Relaxed structures from a DFT study of an O vacancy near the interface of SiO2 on Si0.5Ge0.5(001) strained to Si

They can include metastable forms and reference structures, such as a clean host or a free molecule. Learned potentials proposed many of the starting structures, and made any amorphous part.

A periodic cell (Ge44H6O68Si89, charge +2), relaxed in r2SCAN:
207
Lattice="10.8886 0 0 0 10.8886 0 0.5626 0.159 30.5215" pbc="T T T"
O 2.868 8.176 0.163
O 8.391 2.688 0.28
Si 1.703 7.099 0.616
Si 1.323 1.221 0.706
Si 4.385 4.154 0.667
Si 9.141 9.103 0.74
Si 3.937 9.336 0.651
Si 7.292 1.572 0.796
Si 7.501 7.348 0.758
Si 9.477 3.782 0.87
Si 2.799 5.407 1.906
Si 8.321 5.503 2.004
Ge 0.133 8.242 1.98
Ge 5.626 8.229 1.95
Si 2.815 10.888 2.032
Ge 5.713 2.807 2.079
Si 8.289 10.824 2.125
Ge 0.121 2.611 2.197
Ge 4.208 6.778 3.318
Ge 4.219 1.395 3.378
Si 1.53 4.081 3.405
Ge 9.712 6.8 3.437
Si 1.484 9.561 3.437
Si 7.021 4.173 3.476
Si 6.88 9.558 3.482
Ge 9.62 1.263 3.571
Si 2.885 2.77 4.809
Ge 5.558 5.447 4.846
Si 2.87 8.182 4.759
Si 8.303 8.198 4.805
Si 8.314 2.769 4.869
Ge 0.166 5.396 4.859
Ge 5.533 10.899 4.879
Ge 0.142 10.807 4.951
Ge 1.543 1.386 6.228
Si 4.191 4.095 6.238
Ge 1.56 6.816 6.215
Ge 6.969 6.834 6.226
Si 4.151 9.52 6.219
Ge 6.954 1.397 6.251
Si 9.658 4.074 6.259
Si 9.603 9.489 6.28
Si 8.293 5.417 7.626
Ge 5.566 8.219 7.638
Si 2.834 10.859 7.637
Ge 0.15 2.745 7.671
Ge 5.572 2.776 7.666
Si 2.862 5.427 7.652
Ge 0.14 8.167 7.65
Si 8.279 10.871 7.656
Ge 4.165 1.367 9.019
Ge 9.635 6.774 9.034
Si 1.5 9.533 9.04
Ge 9.624 1.357 9.062
Si 1.536 4.083 9.051
Si 6.972 4.104 9.05
Ge 4.194 6.819 9.053
Si 6.933 9.553 9.052
Si 2.84 8.212 10.449
Si 8.281 8.176 10.401
Si 2.867 2.749 10.458
Si 8.291 2.764 10.466
Ge 5.591 5.429 10.466
Ge 11.015 5.381 10.453
Ge 11.013 10.848 10.473
Ge 5.536 10.896 10.451
Ge 1.523 6.779 11.825
Si 9.581 9.493 11.808
Si 4.148 9.576 11.847
Ge 1.531 1.364 11.857
Ge 6.903 1.414 11.855
Si 4.211 4.084 11.853
Si 9.641 4.07 11.879
Ge 6.99 6.816 11.866
Si 2.881 5.41 13.237
Ge 10.938 8.11 13.184
Ge 5.564 8.247 13.191
Si 8.212 10.831 13.162
Ge 11.025 2.722 13.275
Si 8.32 5.414 13.289
Si 2.837 10.889 13.313
Ge 5.56 2.808 13.351
Ge 9.555 1.264 14.544
Si 1.417 9.442 14.527
Si 1.556 4.077 14.633
Ge 4.228 6.851 14.591
Si 6.902 9.562 14.631
Si 7.01 4.136 14.749
Ge 9.63 6.779 14.742
Ge 4.16 1.415 14.77
Si 2.77 8.176 15.928
Si 10.909 10.716 15.858
Si 8.345 2.674 16.049
Si 8.271 8.275 16.027
Ge 11.109 5.386 16.086
Ge 5.766 5.695 16.074
Ge 5.607 10.92 16.121
Si 2.996 2.981 16.169
O 1.103 0.849 16.547
Si 10.127 3.581 17.267
Si 4.169 4.594 17.306
Si 3.948 9.657 17.258
Si 1.811 6.595 17.364
Si 9.418 9.766 17.38
Si 7.261 1.139 17.465
Ge 6.896 7.207 17.633
Si 0.841 1.956 17.7
O 2.331 2.613 17.683
O 3.03 5.627 17.888
O 8.376 10.923 17.947
H 3.062 10.583 18.015
O 4.899 3.901 18.619
H 9.836 3.958 18.667
O 1.114 7.24 18.686
Si 5.301 8.581 18.74
O 9.973 8.973 18.709
O 6.674 1.904 18.836
O 7.548 4.386 18.874
O 0.384 1.151 19.031
Si 6.304 3.422 19.196
Si 8.04 5.917 19.302
O 9.59 6.402 19.342
Si 10.632 7.666 19.41
O 5.999 9.8 19.62
O 4.551 7.59 19.82
Si 11.037 1.152 20.625
O 5.97 3.565 20.915
O 7.671 5.769 20.905
O 11.02 8.057 20.93
O 9.452 1.126 21.026
O 4.944 0.863 21.133
Si 5.781 10.325 21.133
O 0.84 2.5 21.168
O 0.802 10.673 21.219
O 3.419 2.98 21.435
Si 4.521 7.579 21.432
Si 4.85 2.36 21.71
Si 6.504 5.123 21.779
O 7.171 10.753 21.791
O 1.7 4.899 21.926
O 5.399 6.268 21.903
O 5.068 9.058 21.915
Si 11.019 9.357 21.898
O 3.042 7.268 21.998
Si 8.697 0.202 22.14
Si 1.924 3.287 22.051
O 9.468 9.682 22.235
Si 2.389 6.044 22.845
O 5.351 2.446 23.225
O 6.954 4.476 23.168
O 0.891 9.061 23.283
O 8.735 0.982 23.545
O 1.79 2.71 23.546
O 3.586 5.282 23.634
O 1.367 6.604 23.953
Si 6.24 3.41 24.198
H 2.071 3.214 24.317
Si 0.703 7.986 24.474
O 10.027 7.712 24.745
Si 8.172 1.168 25.04
O 7.257 2.515 25.039
O 5.324 4.238 25.214
Si 3.966 5.111 25.191
Si 8.644 7.271 25.433
O 7.304 10.75 25.463
O 2.741 4.246 25.807
O 1.379 8.513 25.824
O 4.168 6.551 25.866
O 9.414 1.425 26.028
O 8.812 5.804 26.125
O 5.604 8.778 26.228
H 2.787 10.57 26.28
O 8.18 8.44 26.483
Si 6.995 9.564 26.534
O 0.796 2.703 26.66
Si 4.649 7.666 26.943
Si 2.177 9.402 26.923
Si 2.058 3.593 27.123
Si 10.22 2.218 27.178
O 3.349 8.432 27.528
O 9.403 3.572 27.563
Si 9.013 5.148 27.602
O 3.15 2.652 27.84
O 5.29 4.211 27.959
O 6.932 10.241 27.995
O 1.651 4.806 28.095
O 5.485 6.873 28.088
O 1.147 9.91 28.069
O 5.402 1.508 28.285
O 10.199 6.019 28.306
O 10.431 1.162 28.39
O 7.634 5.31 28.413
Si 4.58 2.871 28.551
Si 6.053 5.469 28.663
Si 6.156 0.293 29.049
Si 0.633 5.533 29.11
Si 11.075 10.725 29.084
O 9.939 9.727 29.684
O 1.45 6.738 29.806
H 7.759 7.283 29.85
O 5.088 10.267 29.854
O 7.247 0.966 30.019
O 4.41 3.166 30.137
H 2.429 2.278 30.211
O 11.005 4.45 30.182
O 5.771 5.403 30.263
O 0.995 0.275 30.411

A periodic cell (Ge44H6O68Si89, charge +2), relaxed in r2SCAN:
207
Lattice="10.8886 0 0 0 10.8886 0 0.5626 0.159 30.5215" pbc="T T T"
O 2.838 8.136 0.093
O 8.348 2.64 0.228
Si 1.66 7.058 0.509
Si 3.931 9.288 0.545
Si 1.299 1.205 0.643
Si 4.392 4.114 0.552
Si 7.263 1.491 0.691
Si 7.481 7.312 0.726
Si 9.113 9.079 0.706
Si 9.417 3.767 0.778
Si 2.795 5.374 1.818
Ge 0.12 8.205 1.926
Ge 5.604 8.203 1.907
Si 2.811 10.855 1.947
Ge 5.701 2.762 1.998
Si 8.295 5.469 1.982
Ge 0.104 2.624 2.114
Si 8.27 10.797 2.096
Ge 4.208 1.362 3.317
Si 1.527 4.065 3.344
Ge 4.191 6.742 3.262
Si 7 4.12 3.426
Ge 9.707 6.769 3.397
Si 1.489 9.528 3.37
Si 6.866 9.527 3.448
Ge 9.623 1.261 3.504
Si 2.872 8.157 4.73
Si 2.879 2.745 4.769
Si 8.316 2.745 4.843
Ge 0.176 5.378 4.83
Ge 5.552 5.418 4.808
Si 8.301 8.172 4.784
Ge 0.147 10.792 4.895
Ge 5.527 10.882 4.851
Ge 1.544 1.359 6.2
Ge 6.961 1.37 6.228
Si 4.193 4.069 6.207
Si 9.667 4.053 6.233
Ge 1.567 6.795 6.196
Ge 6.971 6.799 6.204
Si 4.157 9.496 6.198
Si 9.616 9.476 6.244
Si 2.879 5.41 7.65
Si 8.311 5.396 7.628
Ge 0.155 8.158 7.643
Ge 5.577 8.196 7.638
Si 2.847 10.841 7.636
Ge 0.161 2.726 7.668
Ge 5.588 2.763 7.657
Si 8.298 10.855 7.651
Ge 4.189 1.352 9.015
Si 1.556 4.066 9.05
Ge 9.657 6.761 9.033
Si 1.518 9.516 9.048
Si 6.956 9.533 9.05
Ge 9.642 1.34 9.07
Si 6.991 4.083 9.058
Ge 4.212 6.796 9.065
Si 8.309 8.162 10.423
Si 2.899 2.738 10.476
Si 8.314 2.748 10.503
Ge 5.621 5.413 10.503
Ge 11.052 5.381 10.476
Si 2.865 8.201 10.484
Ge 11.039 10.837 10.505
Ge 5.567 10.888 10.47
Si 9.611 9.474 11.842
Ge 1.578 1.349 11.878
Ge 6.924 1.397 11.901
Si 4.24 4.063 11.892
Si 9.68 4.066 11.901
Ge 1.559 6.771 11.874
Ge 7.022 6.813 11.899
Si 4.187 9.569 11.877
Si 8.233 10.798 13.216
Ge 11.092 2.728 13.308
Si 2.94 5.412 13.303
Si 8.367 5.418 13.333
Ge 10.979 8.113 13.257
Ge 5.606 8.251 13.254
Ge 5.579 2.788 13.427
Si 2.89 10.889 13.37
Ge 9.619 1.248 14.528
Si 1.489 9.44 14.596
Si 1.622 4.075 14.695
Ge 4.298 6.85 14.677
Si 6.934 9.545 14.734
Si 7.043 4.155 14.787
Ge 9.666 6.78 14.811
Ge 4.196 1.386 14.881
Si 10.963 10.733 15.898
Si 8.404 2.659 16.006
Si 2.831 8.166 16.025
Ge 11.16 5.381 16.149
Si 8.298 8.244 16.149
Ge 5.867 5.733 16.19
Si 3.061 3.005 16.283
Ge 5.635 10.881 16.272
O 1.104 0.934 16.557
Si 10.1 3.61 17.301
Si 4.285 4.614 17.427
Si 9.481 9.771 17.43
Si 7.352 1.188 17.493
Si 1.863 6.58 17.459
Si 4.003 9.566 17.456
Si 0.834 1.996 17.759
O 2.326 2.657 17.756
Ge 7.016 7.188 17.876
O 3.111 5.642 17.962
O 8.449 10.945 17.962
H 3.072 10.524 18.117
H 9.645 4.021 18.64
O 5.097 4.007 18.693
O 10.046 8.972 18.739
O 6.895 2.067 18.785
O 1.152 7.217 18.77
O 0.372 1.139 19.047
Si 5.404 8.548 19.003
Si 6.401 3.453 19.473
O 7.616 4.534 19.55
Si 10.701 7.706 19.529
O 9.659 6.455 19.599
Si 8.084 6.075 19.832
O 5.957 9.907 19.758
O 4.969 7.52 20.213
Si 10.995 1.289 20.642
O 9.407 1.272 21.009
O 0.756 2.703 21.034
O 5.92 3.152 20.961
O 11.144 8.225 20.99
O 4.672 0.856 21.3
Si 5.688 10.497 21.255
O 0.77 10.869 21.347
O 7.83 6.39 21.42
O 3.315 3.049 21.523
O 7.096 0.128 21.813
Si 4.753 2.401 21.784
O 1.67 5.075 21.797
Si 4.723 7.742 21.817
Si 1.819 3.452 21.991
Si 10.983 9.521 21.953
Si 8.648 0.346 22.115
O 3.183 7.34 22.095
O 5.029 9.302 22.133
O 9.39 9.793 22.128
Si 2.39 6.121 22.803
O 5.698 6.861 22.765
Si 7.182 6.202 22.931
O 5.238 2.564 23.32
O 7.045 4.604 23.264
O 0.766 9.199 23.38
O 1.447 2.945 23.477
O 8.764 1.038 23.562
O 3.492 5.223 23.585
O 1.359 6.694 23.898
H 1.909 3.296 24.244
Si 6.23 3.526 24.173
O 9.865 7.587 24.421
Si 0.536 7.98 24.42
Si 8.423 7.065 24.918
Si 8.081 1.203 25.008
O 7.208 2.566 25.028
Si 3.898 5.106 25.133
O 5.332 4.383 25.215
O 7.157 10.783 25.344
O 2.721 4.184 25.778
O 3.976 6.573 25.788
O 8.664 5.753 25.887
O 7.812 8.268 25.873
O 1.023 8.417 25.892
O 9.295 1.365 26.068
H 2.577 10.419 26.085
O 5.343 8.848 26.194
Si 6.834 9.502 26.294
O 0.745 2.649 26.652
Si 4.46 7.663 26.878
Si 1.964 9.33 26.851
Si 10.135 2.221 27.14
Si 2.034 3.523 27.08
O 9.331 3.605 27.443
Si 8.944 5.187 27.379
O 3.135 8.375 27.488
O 3.142 2.582 27.791
O 6.946 10.105 27.823
O 5.309 4.128 27.891
O 5.33 6.831 27.987
O 1.05 9.97 28.032
O 1.635 4.726 28.081
O 10.187 6.019 28.062
O 5.417 1.417 28.209
O 7.591 5.411 28.245
O 10.335 1.219 28.416
Si 4.594 2.786 28.464
Si 6.006 5.456 28.526
Si 6.198 0.169 28.9
Si 0.555 5.525 28.965
Si 10.985 10.763 29.055
O 1.37 6.716 29.719
O 9.87 9.735 29.662
O 5.133 10.151 29.742
H 7.756 7.222 29.82
O 7.274 0.84 29.915
H 2.419 2.239 30.135
O 4.433 3.089 30.062
O 10.842 4.502 30.06
O 5.761 5.367 30.147
O 0.915 0.277 30.398

A periodic cell (Ge44H6O68Si89, charge +1, net moment 1 μB), relaxed in r2SCAN:
207
Lattice="10.8886 0 0 0 10.8886 0 0.5626 0.159 30.5215" pbc="T T T"
O 2.872 8.173 0.159
O 8.391 2.688 0.278
Si 1.705 7.1 0.626
Si 1.327 1.232 0.724
Si 4.387 4.151 0.682
Si 3.936 9.335 0.661
Si 7.292 1.576 0.809
Si 7.505 7.356 0.77
Si 9.146 9.106 0.756
Si 9.471 3.785 0.879
Si 2.795 5.404 1.904
Si 8.32 5.506 2.006
Ge 0.139 8.243 1.986
Ge 5.626 8.234 1.955
Si 2.814 10.887 2.035
Ge 5.719 2.811 2.088
Si 8.285 10.827 2.128
Ge 0.112 2.616 2.205
Ge 4.207 6.776 3.324
Ge 4.219 1.395 3.385
Si 1.529 4.082 3.415
Ge 9.713 6.8 3.443
Si 7.024 4.178 3.49
Si 1.485 9.563 3.452
Si 6.881 9.56 3.492
Ge 9.616 1.261 3.583
Si 2.886 2.772 4.805
Ge 5.554 5.445 4.846
Si 2.872 8.182 4.754
Si 8.304 8.2 4.802
Si 8.316 2.771 4.866
Ge 0.164 5.398 4.861
Ge 5.532 10.899 4.881
Ge 0.14 10.81 4.952
Ge 1.544 1.39 6.232
Si 4.19 4.092 6.245
Ge 1.561 6.82 6.218
Ge 6.97 6.837 6.228
Si 4.149 9.517 6.224
Ge 6.955 1.4 6.255
Si 9.657 4.073 6.266
Si 9.602 9.487 6.285
Si 2.859 5.427 7.644
Si 8.29 5.417 7.618
Ge 5.569 8.221 7.632
Ge 11.028 8.168 7.644
Si 2.831 10.859 7.628
Si 8.278 10.87 7.648
Ge 0.153 2.747 7.666
Ge 5.572 2.776 7.661
Ge 4.165 1.363 9.017
Ge 4.194 6.818 9.049
Ge 9.634 6.771 9.031
Si 1.499 9.533 9.039
Ge 9.624 1.355 9.059
Si 1.535 4.086 9.052
Si 6.971 4.104 9.051
Si 6.933 9.554 9.052
Si 2.868 2.748 10.446
Ge 11.012 5.38 10.444
Si 2.841 8.212 10.436
Si 8.283 8.176 10.39
Ge 5.535 10.895 10.442
Si 8.293 2.764 10.454
Ge 5.588 5.428 10.456
Ge 11.011 10.847 10.465
Ge 1.531 1.364 11.85
Ge 6.905 1.413 11.848
Si 4.21 4.083 11.848
Ge 1.522 6.78 11.816
Si 9.581 9.492 11.803
Si 4.147 9.575 11.842
Si 9.64 4.068 11.875
Ge 6.989 6.816 11.857
Si 2.878 5.409 13.224
Ge 10.938 8.11 13.174
Ge 5.565 8.246 13.178
Si 8.213 10.831 13.153
Ge 11.025 2.723 13.264
Ge 5.56 2.807 13.339
Si 8.318 5.413 13.277
Si 2.835 10.888 13.302
Ge 9.558 1.262 14.538
Si 1.414 9.443 14.521
Si 1.555 4.077 14.625
Ge 4.227 6.851 14.58
Si 6.9 9.561 14.622
Si 7.009 4.134 14.739
Ge 9.629 6.778 14.731
Ge 4.159 1.415 14.761
Si 2.769 8.175 15.919
Si 10.907 10.713 15.853
Si 8.343 2.672 16.038
Si 8.268 8.272 16.017
Ge 11.106 5.385 16.076
Ge 5.762 5.692 16.062
Ge 5.605 10.919 16.112
Si 2.994 2.98 16.158
O 1.101 0.834 16.561
Si 10.125 3.578 17.257
Si 4.165 4.595 17.294
Si 3.948 9.654 17.251
Si 1.808 6.593 17.353
Si 9.412 9.762 17.37
Si 7.26 1.137 17.453
Ge 6.892 7.204 17.623
Si 0.84 1.956 17.698
O 2.329 2.614 17.678
O 3.027 5.626 17.884
O 8.373 10.921 17.945
H 3.067 10.576 18.019
O 4.895 3.902 18.614
H 9.835 3.954 18.659
O 1.112 7.236 18.68
Si 5.3 8.577 18.731
O 9.969 8.972 18.704
O 6.671 1.901 18.83
O 7.546 4.384 18.872
O 0.39 1.166 19.043
Si 6.3 3.42 19.184
Si 8.035 5.918 19.294
O 9.586 6.401 19.342
Si 10.63 7.664 19.401
O 5.998 9.794 19.619
O 4.546 7.591 19.817
Si 11.032 1.153 20.632
O 5.964 3.563 20.908
O 7.665 5.768 20.9
O 11.02 8.055 20.923
O 9.446 1.125 21.029
O 4.938 0.86 21.128
Si 5.776 10.323 21.128
O 0.831 2.495 21.196
O 0.794 10.67 21.223
O 3.413 2.976 21.434
Si 4.516 7.577 21.427
Si 4.847 2.359 21.703
Si 6.499 5.12 21.771
O 7.162 10.756 21.792
O 1.699 4.896 21.936
O 5.393 6.264 21.898
O 5.063 9.056 21.913
Si 11.011 9.35 21.895
O 3.039 7.266 21.998
Si 8.691 0.197 22.138
Si 1.924 3.285 22.064
O 9.456 9.672 22.22
Si 2.387 6.045 22.852
O 5.349 2.444 23.218
O 6.949 4.474 23.16
O 0.876 9.055 23.283
O 8.738 0.965 23.548
O 1.807 2.71 23.561
O 3.586 5.284 23.639
O 1.367 6.606 23.958
Si 6.238 3.407 24.192
H 2.086 3.215 24.333
Si 0.685 7.982 24.479
O 10.015 7.697 24.734
Si 8.175 1.166 25.044
O 7.259 2.512 25.026
O 5.322 4.231 25.21
Si 3.968 5.112 25.197
Si 8.616 7.264 25.412
O 7.305 10.754 25.477
O 2.742 4.253 25.816
O 1.365 8.515 25.825
O 4.181 6.554 25.862
O 9.422 1.437 26.019
O 8.792 5.805 26.127
O 5.604 8.784 26.242
H 2.785 10.56 26.277
O 8.181 8.44 26.474
Si 7.004 9.561 26.548
O 0.801 2.709 26.671
Si 2.169 9.398 26.926
Si 4.652 7.667 26.951
Si 2.063 3.597 27.138
Si 10.22 2.225 27.182
O 3.341 8.424 27.523
O 9.4 3.578 27.557
Si 9.013 5.157 27.6
O 3.16 2.654 27.841
O 5.301 4.209 27.96
O 6.94 10.239 28.007
O 1.661 4.808 28.11
O 5.484 6.869 28.092
O 1.144 9.915 28.067
O 5.406 1.503 28.28
O 10.21 6.021 28.292
O 10.423 1.16 28.384
O 7.639 5.316 28.423
Si 4.592 2.868 28.557
Si 6.058 5.468 28.674
Si 6.158 0.292 29.061
Si 0.632 5.537 29.119
Si 11.075 10.731 29.091
O 9.945 9.733 29.694
O 1.445 6.744 29.813
H 7.762 7.296 29.86
O 5.085 10.267 29.856
O 7.243 0.975 30.026
O 4.427 3.161 30.14
H 2.439 2.298 30.239
O 10.993 4.452 30.179
O 5.769 5.402 30.268
O 1.008 0.295 30.4

A periodic cell (Ge44H6O68Si89, charge +2, net moment 2 μB), relaxed in r2SCAN:
207
Lattice="10.8886 0 0 0 10.8886 0 0.5626 0.159 30.5215" pbc="T T T"
O 2.866 8.178 0.162
O 8.389 2.689 0.282
Si 1.701 7.1 0.61
Si 3.937 9.338 0.646
Si 1.322 1.226 0.703
Si 4.386 4.151 0.661
Si 9.141 9.105 0.738
Si 7.292 1.571 0.796
Si 7.501 7.351 0.758
Si 9.473 3.786 0.867
Si 2.799 5.407 1.901
Ge 5.625 8.232 1.949
Si 8.318 5.505 2.005
Ge 0.132 8.242 1.979
Si 2.815 10.891 2.027
Ge 5.712 2.807 2.078
Si 8.29 10.826 2.127
Ge 0.12 2.616 2.194
Ge 4.208 6.778 3.314
Ge 4.219 1.395 3.377
Si 1.53 4.083 3.403
Ge 9.712 6.801 3.436
Si 1.485 9.563 3.433
Si 7.02 4.173 3.475
Si 6.881 9.559 3.481
Ge 9.623 1.267 3.569
Si 2.884 2.771 4.808
Ge 5.557 5.449 4.845
Si 2.871 8.183 4.758
Si 8.303 8.199 4.806
Si 8.314 2.771 4.869
Ge 0.166 5.398 4.859
Ge 0.143 10.809 4.95
Ge 5.533 10.9 4.879
Ge 1.543 1.387 6.227
Si 4.191 4.095 6.237
Ge 1.56 6.818 6.214
Ge 6.969 6.835 6.226
Si 4.151 9.52 6.218
Ge 6.954 1.397 6.251
Si 9.659 4.075 6.259
Si 9.603 9.49 6.279
Si 8.294 5.418 7.627
Ge 5.566 8.22 7.639
Si 2.835 10.859 7.638
Ge 0.15 2.745 7.672
Ge 5.572 2.778 7.666
Si 2.862 5.428 7.652
Ge 0.141 8.168 7.65
Si 8.28 10.872 7.657
Ge 4.165 1.368 9.02
Ge 9.635 6.775 9.035
Si 1.5 9.534 9.041
Ge 9.624 1.358 9.063
Si 1.536 4.084 9.051
Si 6.972 4.105 9.051
Ge 4.194 6.819 9.053
Si 6.933 9.553 9.052
Si 8.281 8.176 10.403
Si 2.868 2.75 10.459
Si 8.291 2.765 10.467
Ge 5.591 5.429 10.467
Ge 11.015 5.382 10.453
Si 2.84 8.213 10.45
Ge 11.013 10.848 10.475
Ge 5.537 10.898 10.452
Ge 1.523 6.779 11.826
Si 9.582 9.493 11.81
Si 4.148 9.577 11.848
Ge 1.531 1.365 11.858
Ge 6.903 1.415 11.857
Si 4.212 4.084 11.855
Si 9.641 4.071 11.88
Ge 6.99 6.816 11.868
Si 2.881 5.41 13.238
Ge 10.938 8.109 13.187
Ge 5.565 8.248 13.192
Si 8.213 10.832 13.164
Ge 11.025 2.723 13.276
Si 8.321 5.415 13.291
Si 2.837 10.89 13.315
Ge 5.56 2.809 13.352
Ge 9.556 1.265 14.547
Si 1.417 9.444 14.528
Si 1.556 4.077 14.634
Ge 4.229 6.852 14.593
Si 6.903 9.563 14.633
Ge 9.63 6.779 14.745
Ge 4.16 1.416 14.772
Si 7.01 4.137 14.751
Si 2.77 8.177 15.929
Si 10.909 10.716 15.86
Si 8.27 8.275 16.029
Si 8.346 2.674 16.051
Ge 11.109 5.384 16.089
Ge 5.766 5.697 16.075
Ge 5.607 10.921 16.123
Si 2.996 2.982 16.17
O 1.103 0.848 16.551
Si 10.128 3.579 17.271
Si 4.169 4.595 17.307
Si 3.948 9.657 17.259
Si 1.811 6.596 17.366
Si 9.417 9.766 17.383
Si 7.261 1.14 17.467
Ge 6.896 7.207 17.636
Si 0.842 1.954 17.706
O 2.332 2.613 17.685
O 3.03 5.628 17.888
O 8.376 10.924 17.948
H 3.062 10.584 18.015
O 4.899 3.901 18.619
H 9.836 3.958 18.67
O 1.114 7.241 18.687
Si 5.301 8.581 18.741
O 9.973 8.973 18.711
O 6.674 1.905 18.837
O 7.547 4.387 18.874
O 0.39 1.148 19.038
Si 6.303 3.423 19.198
Si 8.041 5.917 19.304
O 9.591 6.403 19.343
Si 10.633 7.667 19.413
O 5.998 9.802 19.62
O 4.55 7.591 19.82
Si 11.038 1.15 20.632
O 5.968 3.567 20.916
O 7.671 5.769 20.906
O 11.022 8.057 20.933
O 9.451 1.124 21.026
O 4.942 0.864 21.131
Si 5.779 10.327 21.133
O 0.838 2.499 21.174
O 0.801 10.671 21.229
O 3.417 2.98 21.438
Si 4.52 7.58 21.433
Si 4.848 2.36 21.711
Si 6.503 5.124 21.781
O 7.168 10.757 21.791
O 1.699 4.899 21.929
O 5.401 6.271 21.903
O 5.065 9.06 21.914
Si 11.016 9.354 21.906
O 3.041 7.267 21.997
Si 8.696 0.201 22.14
Si 1.922 3.288 22.056
O 9.463 9.678 22.231
Si 2.389 6.044 22.848
O 5.352 2.444 23.225
O 6.952 4.476 23.169
O 0.883 9.055 23.292
O 8.738 0.977 23.546
O 1.79 2.71 23.55
O 3.589 5.279 23.631
O 1.374 6.603 23.961
Si 6.241 3.409 24.199
H 2.071 3.214 24.322
Si 0.686 7.975 24.48
O 10.014 7.684 24.724
Si 8.174 1.167 25.041
O 7.26 2.514 25.037
O 5.322 4.232 25.215
Si 3.967 5.112 25.189
Si 8.614 7.258 25.398
O 7.305 10.752 25.469
O 2.74 4.253 25.809
O 1.351 8.504 25.836
O 4.178 6.552 25.859
O 9.42 1.427 26.024
O 8.785 5.799 26.119
O 5.603 8.783 26.235
H 2.777 10.555 26.265
O 8.18 8.433 26.464
Si 7.005 9.556 26.534
O 0.801 2.704 26.666
Si 4.651 7.666 26.942
Si 2.168 9.393 26.92
Si 2.064 3.592 27.126
Si 10.22 2.223 27.177
O 3.343 8.424 27.522
O 9.402 3.576 27.56
Si 9.012 5.154 27.589
O 3.162 2.648 27.831
O 5.303 4.208 27.958
O 6.944 10.232 27.998
O 1.666 4.797 28.111
O 5.484 6.87 28.087
O 1.154 9.915 28.075
O 5.414 1.505 28.281
O 10.21 6.019 28.283
O 10.428 1.164 28.39
O 7.644 5.315 28.425
Si 4.591 2.867 28.545
Si 6.061 5.47 28.662
Si 6.164 0.287 29.045
Si 0.633 5.535 29.102
Si 11.074 10.729 29.082
O 9.939 9.729 29.683
O 1.446 6.743 29.803
H 7.761 7.286 29.85
O 5.089 10.266 29.849
O 7.249 0.96 30.024
O 4.415 3.162 30.132
H 2.429 2.281 30.206
O 10.995 4.46 30.18
O 5.771 5.403 30.262
O 0.989 0.28 30.414
